DFT results

When AlB2-type HfB$_2$ (P6/mmm) (under 2.5 GPa pressure) is calculated with r²SCAN, the bulk resistivity × MFP, c direction is 23.10 10⁻¹⁶ Ω m².

We ran r²SCAN on rock-salt TiC (Fm-3m) (ε$_{biax}$ = +1.6% in the (001) plane) and found that its bulk resistivity × MFP, c direction is 23.26 10⁻¹⁶ Ω m², its elastic strain energy is 9.026 meV/atom and its average in-plane stress (tensile positive) is 8.672 GPa.

We ran r²SCAN on Be (P6$_3$/mmc) (under 2.5 GPa pressure) and found that its bulk resistivity × MFP, c direction is 25.73 10⁻¹⁶ Ω m².